| Crystal | Space group | System | Functional | Result |
|---|---|---|---|---|
| SrNi2P2 | I4/mmm | +2.4% biaxial strain in the (110) plane, other dimensions held | PBEsol+DMFT | largest lasting moment of a d shell in the paramagnet 0.058 μB; largest instantaneous moment of a d shell 1.007 μB; mass enhancement of the quasiparticles 1.200 |
| Mn3Cr5Fe3Si5 | R3m | -3% biaxial strain in the (0001) plane | PBEsol+DMFT | largest lasting moment of a d shell in the paramagnet 2.132 μB; largest instantaneous moment of a d shell 2.681 μB |
| TiSb3P | Pm | +1% uniaxial strain along [010] | PBEsol+DMFT | largest lasting moment of a d shell in the paramagnet 0.303 μB; largest instantaneous moment of a d shell 1.662 μB; mass enhancement of the quasiparticles 1.206 |
| TaRhGa intermetallic | Pnma, #62 | - | PBEsol+DMFT | largest lasting moment of a d shell in the paramagnet 0.035 μB; largest instantaneous moment of a d shell 1.231 μB; mass enhancement of the quasiparticles 1.041 |